Formula; Symmetry; System; Functional; Remark; Result
MgZn6Se5Te2; R3m; +0.8% biaxial strain in the (0001) plane; r2SCAN; -; calculated lowest direct bandgap 0.822 eV
C4Te6; P21/c; -; MGGAC; doubtful; hole effective mass (harmonic mean over directions) 1.395 m₀
AgCu5Sn2; Pmm2; -; HSE06; -; calculated electronic band gap 0.00 eV
Cu2Al9; P21/c; -; HSE06; doubtful: it includes the strain energy of another functional's geometry; heat of formation -0.04 eV/atom
MgPb4SSe4; I4/m; -; r2SCAN; -; heat of formation -0.81 eV/atom
TiAu2; P6/mmm; -; r2SCAN; -; heat of formation -0.34 eV/atom
Al6P3AsSb2; P3m1; -; HSE06; -; heat of formation -0.49 eV/atom
Ge5STe4; R-3m; -; r2SCAN; -; average volume per atom 25.1 Å^3/atom
Nb2Co3Cu; R-3m; -; PET-OMat-S (machine-learned potential); -; "polycrystalline shear modulus in the Voigt-Reuss-Hill approximation 90.78 GPa; E_Hill 234.8 GPa; single-crystal elastic constant C11 331.3 GPa; single-crystal elastic constant C12 123.8 GPa; single-crystal elastic constant C13 122.0 GPa; single-crystal elastic constant C33 304.2 GPa"
Ni2GeSi; P4/nmm; -; PET-OMat-S (machine-learned potential); without LO-TO splitting; highest phonon wavenumber at q = 0 (without LO–TO splitting) 406 1/cm
Co2Cu4Al9; P-3m1; -; PBEsol; -; calculated electronic band gap 0.00 eV
MgHf3N; Pm-3m; -; r2SCAN; -; heat of formation -0.74 eV/atom
VF3; Pm-3m; spins up-up-down-down; HSE06; -; largest on-site spin moment 1.536 μB
SrNiO3; P63mc; -; PBEsol; -; "single-crystal elastic constant C33 206.8 GPa; single-crystal elastic constant C44 2.79 GPa; Poisson's ratio νH in the Hill approximation 0.368"
Cu3GeO4; I-42m; -; HSE06; doubtful: it includes the strain energy of another functional's geometry; heat of formation -0.86 eV/atom
SrLa2Te2F4; I4/mmm; -; r2SCAN; -; "single-crystal elastic constant C13 51.10 GPa; single-crystal elastic constant C33 89.05 GPa; single-crystal elastic constant C44 42.20 GPa; Poisson's ratio νH in the Hill approximation 0.269; aggregate compressional wave velocity VP 4.497 km s⁻¹; transverse sound velocity vt of the polycrystalline aggregate 2.529 km s⁻¹"